{"compound": "gamma-WO₃", "system": "scandium-for-tungsten substitution (site 1 of 2), substitution level 1/8", "method": "DFT (PBEsol)", "remark": "doubtful", "total magnetic moment per cell [μB]": 3, "maximum atom-resolved spin moment [μB]": 0.524}
{"compound": "ZrVI₆", "space_group": "P3̄1m, No. 162", "system": "neutral interstitial argon atom, 24-atom supercell", "method": "r2SCAN+D3(BJ)", "remark": "not the ground state", "total magnetic moment per cell [μB]": 9, "maximum atom-resolved spin moment [μB]": 2.610}